DFT results

At the rev-vdW-DF2 level, cyclo[CH(SiH2)CHCHCHCH] on Si-terminated IrSi(011) (axes b < a < c) shows a shortest bond from adsorbate Si to surface Ir of 2.37 Å, a shortest bond from adsorbate H to surface Ir of 1.89 Å, a shortest bond from adsorbate C to surface Si of 1.93 Å, a shortest bond from adsorbate C to surface Ir of 2.40 Å, a longest Si-H bond length within the adsorbate of 1.66 Å and a Si-C bond length within the adsorbate of 1.92 Å.

At the rev-vdW-DF2 level, the SiF2/Ir(211) adsorption system shows a shortest bond from adsorbate Si to surface Ir of 2.37 Å and a F-Si bond length within the adsorbate of 1.60 Å.